At the SevenNet-l3i5 (machine-learned potential) level, CuS2 (Pa-3) (started as P21) (remark: doubtful: it includes the strain energy of another functional's geometry) shows a ΔE relative to Pnnm of -5.28 meV atom⁻¹.
According to LAK, orthorhombic indium monosulfide (initial structure: P21/c) (remark: doubtful: it includes the strain energy of another functional's geometry) has a ΔE relative to Pnnm of 0.08 meV atom⁻¹.
At the SCAN level, iron ditelluride (P63/mmc) (remark: doubtful: it includes the strain energy of another functional's geometry) shows a ΔE relative to Pnnm of 150.6 meV atom⁻¹.
According to DFT-LDA, cobalt ditelluride (P-3m1) (remark: doubtful: it includes the strain energy of another functional's geometry) has a ΔE relative to Pnnm of -7.81 meV atom⁻¹.
According to DFT-LDA, manganese disulfide (Fd-3m) (remark: doubtful: it includes the strain energy of another functional's geometry) has a ΔE relative to Pnnm of 218.2 meV atom⁻¹.